Mn2SnS4 (Cmmm), transition: Néel by r2SCAN+rVV10 fit to orders, mean field → T_N^MF (total-energy mapping) 338 K
NiMnS2 (#122) by r²SCAN → average volume per atom 18.5 A^3/atom
RbW3Se3 (#176) by r²SCAN → average volume per atom 24.9 A^3/atom
TlRuO3 (R-3c) by r²SCAN → computed bandgap energy 0.74 eV
Rb2NiF6 (rubidium hexafluoronickelate(IV)) (#164) by r²SCAN → net magnetic moment μ 0.00 μ_B/atom
BeIn2S4 (#82) by r²SCAN → effective electron mass mn* in the direction of lowest mass 0.26 m_0, electron effective mass in the heaviest direction 0.37 m_0, conduction-band density of states effective mass 0.28 m_0, interband spacing to the next-higher band at the electron band edge 1.09 eV, smallest splitting between the lowest and next conduction bands near the conduction band minimum 1.04 eV, effective hole mass mh* along the direction of smallest mass 0.79 m_0
Ba2MnUO6 (#225), transition: Curie by r2SCAN+U fit to orders, Monte Carlo → TC (energy-mapping method) 46 K; vs experiment: Curie temperature = 55 K
RbLiSi2O5 (#29) by r²SCAN → ΔEf -2.81 eV/atom
MnReI6 (#189) by r2SCAN+U+rVV10 → maximum atomic magnetic moment μ_max 4.50 μ_B, magnetic polarization J 0.00 T, E(lowest non-FM order) − E(FM) -68 meV per magnetic atom
K4PtAu2 (#122) by HSE06 → computed min. direct gap 2.10 eV
Ta2N (ditantalum nitride) (#60), no spin by r²SCAN → average volume per atom 13.3 A^3/atom
PbCdO3 (Pnma) by r²SCAN → ΔEf -1.10 eV/atom
NaCuFe2S4 (#8) by r2SCAN+rVV10 → maximal altermagnetic spin-splitting energy 0.36 eV, mean altermagnetic band splitting 0.084 eV, energy gain of the most stable altermagnetic configuration over the lowest non-altermagnetic one 0.1 meV per magnetic atom
NaLi2Zn3P3 (#160), no spin by r2SCAN+rVV10 → ΔEf -0.50 eV/atom
KSnAs (#186) by r²SCAN → ΔEf -0.50 eV/atom
GdHfN2 (#166) by PBE → maximum atomic magnetic moment μ_max 6.80 μ_B, magnetic polarization J 0.00 T, spin polarization ratio at the Fermi energy (absolute value) 0.0 %, E(lowest non-FM order) − E(FM) -4 meV per magnetic atom